r²SCAN+U predicts that MnFeSc2O6 (space group Cm) (remark: the magnetic order is undecided) has a net moment of 0.23 μB/atom.